Computed values

Ta<sub>3</sub>CN [P3m1] by r²SCAN → shear modulus 145 GPa, Young's modulus 373 GPa